Computed values

Calculations on the surface reaction cyclo[C(CH(CH3)2)CH2CH2CH(CH3)CH2CH2](a) → cyclo[C(CH(CH3)2)CH2CH2CH(CH3)CH2CH](a) + H(a) on the Ru(10-15) facet with optB88-vdW//rev-vdW-DF2 (remark: the same calculation in rev-vdW-DF2 missed its lab check) yield a reaction barrier measured from the adsorbed reactant of 0.13 eV.